First-principles data

DFT (PBEsol) run on In2SeBr2Cl2 (Fmmm) finished: hole mass (harmonic mean over directions) = 0.334 m_e, shear modulus (Hill average) = 4.84 GPa, Young's modulus (Hill average) = 13.16 GPa, highest zone-centre vibration of the computed cell = 243.3 cm⁻¹, energy of mixing from In2SeCl4 and In2SeBr4 in the I4/mmm structure = 0.173 meV/atom, Poisson's ratio (Hill average) = 0.359
vdW-DF run on sodium tin trichloride (R3c) finished: hole mass (harmonic mean over directions) = 1.099 m_e
r2SCAN meta-GGA run on Y2SiGeO7 (P2_1/m) (remark: doubtful) finished: hole mass (harmonic mean over directions) = 4.277 m_e
r2SCAN meta-GGA run on Zn2GeSiSb3P (P1) finished: hole mass (harmonic mean over directions) = 0.134 m_e